DFT results

Crystal; Symmetry; System; Functional; Remark; Substitution energy [eV]
ordered Cd0.8Zn0.2Te; #8; Br substituting for Te (Br_Te) (site 5 of 5), 1 out of 15; DFT (LDA); doubtful: it includes the strain energy of another functional's geometry; 0.20
AlNbO4; Pbcn; Hg substituting for Al, 1 in 8; DFT (PBEsol); -; 9.29
NaZnSb; #129; Au substituting for Zn (Au_Zn), 1 out of 8; r2SCAN+D4; doubtful: it includes the strain energy of another functional's geometry; 0.16
R8 Ge; -; P on a lattice site (P_Ge) (site 2 of 2), 1 out of 32; DFT (r2SCAN); -; 0.34
Mg4P2Se; #123; Cl substituting for Se (Cl_Se), 1 out of 4; DFT (r2SCAN); -; -1.17
AlB2P2As; Imm2; Si substituting for Al, 1 in 5; MACE-MPA-0 (machine-learned potential); -; 0.51
ordered InGa0.5Al0.5O3; #187; Si substituting for Al (Si_Al), 1 out of 4; PET-OMat-S (machine-learned potential); -; 1.72
ordered Ga1.5Al0.5O3; #146; In substituting for Al (In_Al), 1 out of 4; DFT (PBE); doubtful; 4.28
Mg4SnSiO8; F-43m; Al substituting for Mg, 1 in 8; rSCAN; doubtful: it includes the strain energy of another functional's geometry; 1.42
Al3GaSb2As2; Fmm2; Si substituting for Ga, 1 in 4; PET-OMat-S (machine-learned potential); -; 0.97
WMo3S2Se6; Cm; Bi substituting for Mo (site 1 of 3), 1 in 6; PBE+D3(BJ); -; 5.35
Nb2WMoS8; Pmm2; Ta substituting for Mo, 1 in 4; SevenNet-0 (machine-learned potential); doubtful: it includes the strain energy of another functional's geometry; -0.46